Computed values

Vacancy-assisted Zn migration in NiAl in #221 (replacing nickel, with a nickel-site vacancy as its partner) was studied in optB86b-vdW on r2SCAN geometries (remark: the same calculation in r2SCAN missed its lab check; an upper bound), where its activation energy of diffusion at a fixed vacancy concentration equals 2.50 eV. Within r2SCAN+rVV10, the reaction Hf(NMe2)4 → Hf(NMe2)3* + NMe2* (dissociative adsorption) on InP(110) surface without adsorbates (cell cross-section 1.47 nm² parallel to the surface) (remark: not checked against measurements) is found to have a pre-reaction adsorption energy, negative when bound of -2.12 eV, a product energy referenced to the separated reactants of -1.10 eV and a reaction energy ΔE, separated reactants → product, at the most favorable site found of -1.53 eV. a tetragonal PbTiO3(001) thin film (space group P4mm) with platinum (001) top and bottom electrodes shorted together (17 cation planes thick, ending in PbO, fcc Pt strained to fit the film, abrupt single-domain model, with Sr in place of all the outermost cations at its top interface, polarized away from the top interface, at the interface that the polarization points away from) was studied in r2SCAN+rVV10 (remark: not checked against measurements), where its distance between the film's outermost cation plane and the first electrode plane equals 2.80 angstrom, its buckling of the interfacial electrode plane equals 0.39 angstrom, its net Bader charge on the half of the electrode adjacent to the interface equals 0.63 e/nm², its mean Bader charge q_Bader of the film's outermost O equals -1.08 e and its greatest out-of-plane protrusion of the film's O atoms past its interfacial cation layer equals 0.64 angstrom. Within r2SCAN + Boltzmann transport with electron-phonon scattering, ZrSn2 in #70 (c > b > a) (remark: this method missed its lab check) is found to have an a-axis phonon-limited resistivity at 295 K of 14.5 μΩ·cm, an electrical resistivity due to phonon scattering at 295 K, current along b of 17.3 μΩ·cm, a ρc(295 K), phonon-limited of 15.4 μΩ·cm, a 295 K lattice-scattering resistivity ρph (harmonic mean over the three principal axes) of 15.7 μΩ·cm and an electron mean free path λ at 295 K, from the ρλ product and the phonon-limited resistivity of 11.5 nm. Within CCSD(T)//PBE0-D3(BJ), the gas-phase reaction InF3 → InF2 + F (remark: not checked against measurements) is found to have a BDE at 298 K of 424.9 kJ mol⁻¹. One CH4 molecule in low-density amorphous form of SiO2 (transition state at a single cell's bottleneck: centre to nearest atom of the empty glass 2.07 Å, ring composition 10 Si and 10 O, shortest guest–glass separation H···O 2.31 Å) was studied in r2SCAN+rVV10 (remark: the glass is a bond-switching model), where its harmonic vibrational frequency of the guest's 7th highest mode with the glass atoms frozen equals 1340 cm^-1, its harmonic vibrational frequency of the guest's 8th highest mode with the glass atoms frozen equals 1340 cm^-1, its harmonic vibrational frequency of the guest's 9th highest mode with the glass atoms frozen equals 1330 cm^-1, its harmonic vibrational frequency of the guest's 10th highest mode with the glass atoms frozen equals 470 cm^-1, its harmonic vibrational frequency of the guest's 11th highest mode with the glass atoms frozen equals 340 cm^-1 and its harmonic vibrational frequency of the guest's 12th highest mode with the glass atoms frozen equals 340 cm^-1. Within r2SCAN on r2SCAN+rVV10 geometries, a C atom (bonded to H, C and N; 4.3 Å above the adsorbate-free surface's top heavy atom) of intact adsorbed imidazole on Cu(111) (clean surface) (surface concentration Γ = 1.14 nm⁻²) is found to have an initial-state Bader charge of C (no core hole) of 0.38 e. the gas-phase reaction Al(vinyl)3 → Al(vinyl)2 + vinyl was studied in CCSD(T)//PBE0-D3(BJ) (remark: not checked against measurements), where its BDE at 298 K equals 385.8 kJ mol⁻¹.